| crystal | case | functional | remark | result |
|---|---|---|---|---|
| α-aluminum(III) oxide | Zn at the Al position adjacent to Si at the Al position (Zn_Al–Si_Al), charge 0, atom: O with 1 Si at 1.82 Å, 2 Al at 1.84 to 1.88 Å and 1 Zn at 2.25 Å, 1.8 Å from the defect | PBEsol ΔSCF on r2SCAN geometries | such values missed their lab check | core-level O 1s binding-energy shift (relative to the perfect crystal) -0.05 eV |
| GeO2 on Ge(001) | O atom (bonded to 1 H at 1.00 Å and 2 Ge at 1.81 to 2.06 Å; bonded to the added H; 1.9 Å into the amorphous GeO2 from the interface) at interstitial H (charge -1; 1.0 Å into the amorphous GeO2 from the interface) in a stack | PBEsol ΔSCF on HSE06 geometries | atoms' shifts narrowly missed their lab check; one small model of the interface; includes a wider rearrangement of the stack; atoms move off their sites; the H stays a proton, with its electrons on the stack's own atoms | core-level O 1s binding-energy shift (relative to the same atom without the defect) 0.68 eV; initial-state part of the O 1s shift (relative to the same atom without the defect) 0.50 eV; final-state (screening) part of the O 1s shift (relative to the same atom without the defect) 0.18 eV |
| monoclinic HfO2(001) film on an amorphous SiO2 substrate | O atom (bonded to 2 Si at 1.75 Å and 1 Hf at 2.19 Å; 4.4 Å from the defect's centre; 0.3 Å into the amorphous SiO2 from the interface) at an O vacancy (charge +2; 1.9 Å into the amorphous SiO2 from the interface) in a stack | PBEsol ΔSCF on HSE06 geometries | atoms' shifts narrowly missed their lab check; one small model of the interface; includes a wider rearrangement of the stack | core-level O 1s binding-energy shift (relative to the same atom without the defect) 1.99 eV; initial-state part of the O 1s shift (relative to the same atom without the defect) 1.75 eV; final-state (screening) part of the O 1s shift (relative to the same atom without the defect) 0.24 eV |
| β-gallium sesquioxide | O interstitial adjacent to Ti at the Ga position (O_i–Ti_Ga), charge +1, on the Ga site with 6 O at 1.94 to 2.07 Å and the O site with 3 Ga at 1.84 to 1.94 Å, atom: O with 1 O at 1.50 Å, 1 Ti at 2.00 Å and 1 Ga at 2.08 Å, part of the defect | HSE06 ΔSCF on r2SCAN geometries | such values missed their lab check | core-level O 1s binding-energy shift (relative to the mean over O's sites in the perfect crystal) 2.36 eV |
| amorphous indium gallium zinc oxide with an atomic ratio of In:Ga:Zn = 3:1:2 | O atom (neighbours Ga at 2.00 Å (which has 4 O), Ga at 2.07 Å (5 O), Zn at 2.14 Å (4 O), In at 2.16 Å (5 O); 2.42 Å from the defect) at an O vacancy holding one H (charge +1; as H on metal; the missing O was bonded to 3 In and 1 Ga; nearest metals Ga at 1.9 Å, In at 2.2 Å, In at 2.3 Å, In at 2.7 Å and Zn at 3.0 Å) | LAK ΔSCF on r2SCAN geometries | not checked against measurements; a learned potential made the glass; without the cell's charged background, about 0.2 eV higher per unit of positive charge | core-level O 1s binding-energy shift (relative to its element's mean in the defect-free film) 0.18 eV |
| amorphous indium gallium zinc oxide with an atomic ratio of In:Ga:Zn = 2:1:3 | O atom (neighbours Zn at 1.86 Å (which has 4 O), Ga at 2.01 Å (5 O), Zn at 2.02 Å (4 O), Zn at 2.36 Å (4 O); 2.51 Å from the defect) at interstitial H (charge -1; as H on metal; nearest metals Zn at 1.6 Å, Zn at 1.7 Å, Zn at 2.8 Å, Zn at 2.8 Å and Ga at 3.0 Å) | LAK ΔSCF on r2SCAN geometries | not checked against measurements; a learned potential made the glass; usually not the lowest form at this charge; without the cell's charged background, about 0.2 eV higher per unit of positive charge | core-level O 1s binding-energy shift (relative to its element's mean in the defect-free film) -0.29 eV |
| a-InGaO (In:Ga = 1:2) | O atom (of a hydroxyl; neighbours Ga at 1.97 Å (which has 4 O), Ga at 1.98 Å (5 O), In at 2.42 Å (6 O); H at 0.998 Å; 1.0 Å from the defect) at interstitial H (charge -1; as a hydroxyl; nearest metals Ga at 2.3 Å, Ga at 2.5 Å, Ga at 2.5 Å, Ga at 2.6 Å and In at 3.0 Å) | LAK ΔSCF on r2SCAN geometries | a learned potential made the glass; metals trap two of the electrons, and in HSE06 such forms are almost never as stable as charge +1; includes a lasting rearrangement of the glass; without the cell's charged background, about 0.2 eV higher per unit of positive charge | core-level O 1s binding-energy shift (relative to its element's mean in the defect-free film) 2.26 eV |
| hexagonal La2O3(0001) hydroxylated to 10.0 OH groups/nm² | O atom (in C4H13HfN2O; bonded to H and Hf; accepting an H bond from O) of the adsorbed product of the step O-Hf(NMe2)3* + H2O → O-Hf(NMe2)2(OH)* + HNMe2 (earlier: Hf(NMe2)4 binds at O-H and loses NMe2 as HNMe2), θ = 0.83 nm⁻² | HSE06 ΔSCF on r2SCAN+rVV10 geometries | not checked against measurements; one of several forms of this termination; the surface is metastable, as it has a lower form; the product may have lower forms; a little less sure, as it converged slowly | core-level O 1s binding-energy shift (relative to O bonded to 2 H in gaseous H2O) -5.58 eV |
| HfO2 (amorphous) contacted on both sides by Ti3AlC(001) | added O atom (bonded to 1 Al at 1.82 Å and 2 Hf at 2.00 to 2.13 Å; 1.8 Å into the amorphous HfO2 from the electrode's outer plane) at interstitial O (1.8 Å into the amorphous HfO2 from the electrode's outer plane) in a stack | LAK ΔSCF on r2SCAN geometries | atoms' shifts narrowly missed their lab check; one small model of the interface; the stack's own moments are left out; the shift's zero is unsure by a few tenths of an eV | core-level O 1s binding-energy shift (relative to the mean line 3 to 5.5 Å from the metal in the amorphous HfO2 without the defect) -0.43 eV |
| amorphous indium gallium zinc oxide with an atomic ratio of In:Ga:Zn = 1:2:1 | O atom (neighbours Ga at 1.79 Å (which has 4 O), Zn at 1.94 Å (4 O), Ga at 2.00 Å (4 O); 2.64 Å from the defect) at interstitial H (charge -1; as H on metal; nearest metals Ga at 1.6 Å, Ga at 2.7 Å, Zn at 2.7 Å, Zn at 3.0 Å and Zn at 3.3 Å) | LAK ΔSCF on r2SCAN geometries | not checked against measurements; a learned potential made the glass; usually not the lowest form at this charge; without the cell's charged background, about 0.2 eV higher per unit of positive charge | core-level O 1s binding-energy shift (relative to its element's mean in the defect-free film) -0.06 eV |
| Mo(110)/m-HfO2(010)/Mo(110) (+5.6 O/nm²) | O atom (bonded to 2 Hf at 2.10 to 2.11 Å and 2 Mo at 2.12 to 2.18 Å; 2.6 Å from the defect's centre; 1.7 Å into the monoclinic HfO2(010) from the electrode's outer plane) at interstitial O (1.5 Å outside the electrode's outer plane) in a stack | r2SCAN ΔSCF | atoms' shifts narrowly missed their lab check; one small model of the interface; the shift's zero is unsure by a few tenths of an eV | core-level O 1s binding-energy shift (relative to the mean line 3 to 5.5 Å from the metal in the monoclinic HfO2(010) without the defect) -0.48 eV |
| amorphous indium gallium zinc oxide with an atomic ratio of In:Ga:Zn = 2:1:2 | O atom (of a hydroxyl; neighbours Zn at 2.04 Å (which has 5 O), Zn at 2.08 Å (4 O), In at 2.26 Å (5 O); H at 0.989 Å; 0.99 Å from the defect) at interstitial H (charge -1; as a hydroxyl; nearest metals Zn at 2.4 Å, Zn at 2.5 Å, In at 2.7 Å, In at 2.9 Å and In at 3.0 Å) | LAK ΔSCF on r2SCAN geometries | a learned potential made the glass; it may ionize in a larger cell; metals trap two of the electrons, and in HSE06 such forms are almost never as stable as charge +1; includes a lasting rearrangement of the glass; without the cell's charged background, about 0.2 eV higher per unit of positive charge | core-level O 1s binding-energy shift (relative to its element's mean in the defect-free film) 0.71 eV |
| a-InZnO (In:Zn = 5:1) | O atom (neighbours In at 2.22 Å (which has 6 O), In at 2.22 Å (5 O), In at 2.25 Å (6 O), In at 2.29 Å (5 O); 2.43 Å from the defect) at an O vacancy (charge +2; the missing O was bonded to 3 In; nearest metals In at 2.3 Å, In at 2.4 Å, In at 2.4 Å, In at 3.2 Å and In at 3.5 Å) | r2SCAN ΔSCF | not checked against measurements; a learned potential made the glass; without the cell's charged background, about 0.2 eV higher per unit of positive charge | core-level O 1s binding-energy shift (relative to its element's mean in the defect-free film) 0.32 eV |
| HfO2/SiO2 on (001) Si0.75Ge0.25 coherently strained to silicon | O atom (bonded to 2 Si at 1.65 to 1.66 Å with an angle of 144°; 5.8 Å from the defect's centre; 0.1 Å into the Si0.75Ge0.25 from the Si0.75Ge0.25/SiO2 interface at the channel's upper face) at interstitial H (charge 0; spin moment 1 μB; 1.4 Å into the amorphous SiO2 from the Si0.75Ge0.25/SiO2 interface at the channel's upper face) in a stack | PBEsol ΔSCF on HSE06 geometries | atoms' shifts narrowly missed their lab check; one small model of the interface; the alloy is an ordered stand-in; the mean of any spin-split line; includes this model's interface dipole | core-level O 1s binding-energy shift (relative to the mean line inside the amorphous SiO2 on the channel's upper face without the defect) -1.03 eV |
| clean NiSi(010) (Pnma setting, b the shortest axis) | O atom (bonded to C and Ti, and to Ni of the surface) of intact adsorbed Ti(OiPr)4, θ = 0.44 nm⁻² | r2SCAN ΔSCF on r2SCAN+rVV10 geometries | not checked against measurements; the thin slab distorts; the surface is metastable, as it has a lower form; partly dissociated, with a bond stretched by over 18% | core-level O 1s binding-energy shift (relative to O bonded to C and Ti in gaseous Ti(OiPr)4, after adding the adsorbate-free surface's work function) -0.20 eV; initial-state part of the O 1s shift (relative to O bonded to C and Ti in gaseous Ti(OiPr)4, after adding the adsorbate-free surface's work function) 1.99 eV; final-state (screening) part of the O 1s shift (relative to O bonded to C and Ti in gaseous Ti(OiPr)4, after adding the adsorbate-free surface's work function) -2.19 eV |
| a-GaZnO (Ga:Zn = 5:1) | O atom (of a hydroxyl; neighbours Ga at 1.90 Å (which has 3 O), Ga at 1.97 Å (5 O); H at 0.968 Å; 0.97 Å from the defect) at interstitial H (charge -1; as a hydroxyl; nearest metals Ga at 2.4 Å, Ga at 2.5 Å, Zn at 2.8 Å, Ga at 2.9 Å and Ga at 3.0 Å) | r2SCAN ΔSCF | a learned potential made the glass; metals trap two of the electrons; includes a lasting rearrangement of the glass; without the cell's charged background, about 0.2 eV higher per unit of positive charge | core-level O 1s binding-energy shift (relative to its element's mean in the defect-free film) 0.88 eV |